Simulation summary

DFT (r2SCAN) predicts that a (110) slab of Ni5As (C2/m) (thickness t = 4.1 Å) has a density of states within about 0.2 eV of the Fermi level of 1.821 states/eV per atom.